Simulation summary

ωB97X-D3(BJ) gives gaseous ReCl (name: rhenium monochloride) (remark: a ground state's spin is unsure) a Re-Cl distance of 2.198 Å.

ωB97X-D3(BJ) predicts that gaseous ReCl4⁺ (triplet, cation of: rhenium tetrachloride) has a Re-Cl distance (center to ligand) of 2.158 Å, a smallest Cl-Re-Cl angle of 109 degrees and a largest Cl-Re-Cl angle of 110 degrees.